Computed values

Crystal & Symmetry & System & Theory & Remark & Result \\
\hline
otherwise H-passivated 4H-SiC(000-1) surface with bilayer-high steps & - & reaction CH3Cl(g) → CH3* + Cl* (dissociative adsorption; CH3 goes to the Si atom and Cl to the C atom) at an atom of a step's edge and the lower terrace's nearest (bare Si and bare C), lateral cell area of 2.62 nm² & HSE06-D3(BJ)//r2SCAN+rVV10 & not checked against measurements & adsorption energy before reaction (negative if bound) -0.90 eV; reaction energy (from the separated reactants to the product) -2.84 eV; reaction energy (from the separated reactants to the product, at the best site found) -4.04 eV \\
Co(CO)3(NO) on beta-Si3N4 (0001) having 6.0 NH2/nm² plus 6.0 NH/nm² & - & 0.67 intact molecules per nm² & r2SCAN+rVV10 & - & deformation energy of the surface 0.01 eV; deformation energy of the adsorbate 0.00 eV; interaction energy of the deformed adsorbate and surface -0.44 eV; nonlocal dispersion term of the adsorption energy -0.29 eV \\
amorphous oxide of In and Ga in the atomic ratio 1:5 & - & O atom (bonded to 1 In and 2 Ga; 3.32 Å from the defect) at an O vacancy (charge +2; the missing O was bonded to 1 In and 2 Ga; nearest metals Ga at 2.0 Å, In at 2.4 Å, Ga at 2.5 Å, Ga at 3.4 Å and Ga at 3.7 Å) & r2SCAN meta-GGA & such values missed their lab check; a learned potential made the glass; the structure isn't a minimum in HSE06; includes a lasting rearrangement of the glass & quadrupole coupling C_Q of ¹⁷O 5.06 MHz; field-gradient asymmetry η 0.76 \\
bare (010) surface of NiSi (space group Pnma, b < a and b < c) & - & Cl atom (bonded to Mo, and to Ni of the surface) of intact adsorbed MoOCl4, adsorbate coverage of 0.89 per nm² & PBEsol ΔSCF on r2SCAN+rVV10 geometries & its lab check passed, but had no case like this; the thin slab distorts; the surface is metastable, as it has a lower form; at best metastable, as a reacted form is lower & core-level Cl 2p3/2 binding energy (from the Fermi level, calibrated to one measured line) 198.42 eV \\
gaseous Ph & - & name: phenyl radical & r2SCAN-D4//ωB97X-D3(BJ) & - & adiabatic ionization energy 8.24 eV \\
*AlBr2 → *AlBr + *Br over Mo(321) & - & - & harmonic transition-state theory on RPBE//rev-vdW-DF2 & no saddle, as the path falls straight to the products; a reactant or product has no intact minimum & log10 of the backward rate constant in s⁻¹ (300 °C, per site at unit coverages) 4.9 \\
O2 adsorbed on Si-terminated C54-TiSi2(111) & - & - & optB88-vdW//rev-vdW-DF2 & the same calculation in rev-vdW-DF2 missed its lab check; some starts fell apart, so it may be short-lived & adsorption energy (negative if bound) -2.54 eV; formation energy (against H2O(g) and H2(g)) 2.23 eV \\
Σ39 (752)[-111] symmetric tilt grain boundary in bcc W & - & - & r2SCAN meta-GGA & this method missed its lab check & grain boundary energy 2.731 J/m²; excess volume per area 0.32 Å \\
zinc-blende GaAs & - & F_As center, charge +1, spin 1/2, about Cs symmetry, nucleus: As with 4 Ga at 2.44 to 2.46 Å, 2.45 Å from the atom with the most spin, mean of 2 alike & DD-PBE0 on HSE06 geometries & this charge is never the stable one; the isotropic part lacks core polarization & isotropic ⁷⁵As hyperfine coupling a 58.3 MHz; axial ⁷⁵As hyperfine coupling b (A∥ = a + 2b) 17.0 MHz \\
low-density amorphous InGaZnO4 (5.53 g/cm³) & - & Ga atom (bonded to 4 O at 1.82 to 1.85 Å), quenched, defect-free, sample ID 3 & LAK on r2SCAN geometries & such values missed their lab check; a learned potential made the glass & quadrupole coupling C_Q of ⁷¹Ga 11.5 MHz \\
perovskite SrTiO3 with 1 Sr replaced by La and 1 Ti by Al in a supercell of 4 formula units & - & (001) epilayer commensurately strained on LaNiO3, most stable atomic arrangement identified, sp. gr. P2 & r2SCAN+rVV10 & not checked against measurements; for one orientation of the dopants & share of O in the valence band edge 0.97; share of Ti in the conduction band edge 0.96 \\
gas-phase dissociation ZnEt2(thf) → ZnEt(thf) + C2H5 & - & thf: tetrahydrofuran & r2SCAN-D4//ωB97X-D3(BJ) & not checked against measurements & bond dissociation energy at 0 K 2.65 eV \\
La-doped wurtzite Al0.83Sc0.17N with La on 12.5% of cation sites & - & fully relaxed Al34Sc8La6N48 supercell, one special quasi-random structure & r2SCAN meta-GGA & - & longitudinal sound speed along c at open circuit 8.21 km/s \\
NH3 + Cl → NH2 + HCl reaction with all species adsorbed on Cu(111) & - & - & rev-vdW-DF2 & this method missed its lab check; the top lies below the separated reactants or products & activation barrier from the separately adsorbed reactants 1.63 eV \\
amorphous In-Zn oxide (In:Zn = 2:1) & - & O atom (of a hydroxyl; neighbours Zn at 2.06 Å (which has 4 O), In at 2.23 Å (6 O), In at 2.31 Å (6 O); H at 0.980 Å; 0.98 Å from the defect) at interstitial H (charge +1; as a hydroxyl; nearest metals In at 2.6 Å, Zn at 2.6 Å, In at 2.7 Å, In at 3.1 Å and In at 3.2 Å) & HSE06 ΔSCF on r2SCAN geometries & a learned potential made the glass; includes a lasting rearrangement of the glass; without the cell's charged background, about 0.2 eV higher per unit of positive charge & core-level O 1s binding-energy shift (relative to its element's mean in the defect-free film) 1.43 eV \\
fragmentation of an isolated Mn(CO)2 molecule into Mn(CO)⁻ and CO upon electron attachment & - & - & PBE0-D3(BJ)//ωB97X-D3(BJ) & not checked against measurements & thermochemical threshold energy at 0 K 0.53 eV \\
IrO/Ir(211) & - & - & RPBE//rev-vdW-DF2 & the same calculation in rev-vdW-DF2 missed its lab check & formation energy (against Ir(s), H2O(g) and H2(g)) 0.29 eV \\
O interstitial in an amorphous In-Ga mixed oxide (In:Ga = 1:1 by moles of metal) & - & at a site where it rests at charge 0 as a peroxide ion, with O bonded to Ga at 1.95 Å, and O bonded to Ga at 1.92 Å, Ga at 1.96 Å & DD-PBE0 & a learned potential made the glass; not checked against measurements, and a related check on crystals missed; one site in one model & transition level below conduction band (0/-2) 1.35 eV; transition level above valence band (0/-2) 2.36 eV \\
the gas-phase dissociative ionization e⁻ + FeCpCl(CO) → FeCl(CO) + Cp⁺ + 2 e⁻ & - & - & B2GP-PLYP-D3(BJ)//ωB97X-D3(BJ) & not checked against measurements; a ground state's spin is unsure; spin-contaminated & thermochemical threshold energy at 0 K 10.96 eV \\
rhombohedral Zr3Pd4 & R-3 & after r2SCAN structural relaxation & r2SCAN + Boltzmann transport with a constant relaxation time & this method missed its lab check on Hall coefficients for a constant mean free path; a component's sign depends on the scattering that is assumed & ordinary weak-field Hall coefficient at 295 K (negative if electron-like) (field along a) 3.05 ×10⁻¹⁰ m³/C; ordinary weak-field Hall coefficient at 295 K (negative if electron-like) (field along c) -2.23 ×10⁻¹⁰ m³/C; ordinary weak-field Hall coefficient at 295 K (negative if electron-like) (averaged over directions) 1.29 ×10⁻¹⁰ m³/C \\
wurtzite Al0.67Sc0.33N alloyed with Zn at 8.33% of the metal sites and O at 8.33% of the non-metal sites & - & fully relaxed Al28Sc16Zn4N44O4 supercell, one special quasi-random structure & HSE06 hybrid DFT & this method missed its lab check & calculated band gap (counting any defect levels) 4.2 eV \\
gas-phase dissociation InMePh → InPh + CH3 & - & - & r2SCAN-D4//ωB97X-D3(BJ) & not checked against measurements & bond dissociation energy at 0 K 1.05 eV \\
Ni(CH3N(CH3)CH2CHN(CH3)CH3)Cl2 adsorbed on the Al/Ni-terminated NiAl(110) surface & - & - & rev-vdW-DF2 & some starts fell apart, so it may be short-lived & shortest bond from adsorbate Ni to surface Al 2.35 Å; shortest bond from adsorbate Ni to surface Ni 2.35 Å; shortest bond from adsorbate C to surface Al 2.07 Å; shortest bond from adsorbate N to surface Al 2.22 Å; shortest bond from adsorbate Cl to surface Al 2.29 Å; shortest bond from adsorbate Cl to surface Ni 2.44 Å \\
[Cd(C4H4O6)(H2O)5](aq) & - & capped trigonal prismatic, singlet, ligand bound by 1 alcohol OH and 1 carboxyl O, protonated at alcohol O and coordinated alcohol O; ligand, in any protonation state: L-tartrate & B3LYP-D4/C-PCM with no outer waters & - & highest harmonic wavenumber 3834 cm-1 \\